Computed values

Formula; Symmetry; System; Method; Remark; Result; measured
cubic LiTmCu4; F-43m; (110) facet; DFT-r2SCAN; on (110), O next to Cu, Li and Tm, H to Cu and Tm; H2O dissociated-state energy with the fragments next to each other (r2SCAN meta-GGA) -2.71 eV; -
Ti4MoC5; P63/mmc; (10-12) surface; DFT-r2SCAN; -; electron work function 4.0 eV; -
wurtzite-derived Mg2PN3; -; -; r2SCAN+rVV10; -; "shear modulus 94 GPa; Young modulus 237 GPa"; -
zinc blende yttrium nitride; -; -; DFT-r2SCAN; -; calculated band gap 2.5 eV; YN (Fm-3m): band gap 1.5 eV
tetragonal Zr2Cu; I4/mcm; -; DFT-r2SCAN; -; bulk elastic modulus 113 GPa; -
tetragonal Sr7Cu8MgO16; I-4m2; -; r2SCAN+U; -; enthalpy of formation -1.9 eV/atom; -
rhombohedral LaGdN2; R-3m; -; r2SCAN+rVV10; -; enthalpy of formation -1.7 eV/atom; -
monoclinic CdZn2Te3; Cc; -; G0W0 from r2SCAN (with r2SCAN's spin-orbit coupling added); -; "calculated direct QP gap (G₀W₀+SOC) 1.96 eV; calculated energy difference between the lowest direct and fundamental quasiparticle gaps (G₀W₀ including spin–orbit coupling) 0.00 eV"; -
BaAl(BO3)F2; P-62c; -; DFT-r2SCAN; -; electronic dielectric permittivity εel (r2SCAN meta-GGA) 2.69; -
tetragonal Fe2Co3; I4/mmm; -; DFT-r2SCAN; -; E_form of the lowest-energy stoichiometric antisite pair 0.42 eV; -
Cd4TeS3; Pmn21; -; r2SCAN+rVV10; -; "crystal density 5.15 g cm⁻³; formation energy ΔEcp relative to the most competing phases 15 meV atom⁻¹; cohesive energy of the solid 2.83 eV/atom"; -
hexagonal DyPt2In; P6_3/mmc; neutral In vacancy (V_In); DFT-r2SCAN; 4f moments left out; change in total supercell magnetisation on introducing a vacancy 0.00 μB; -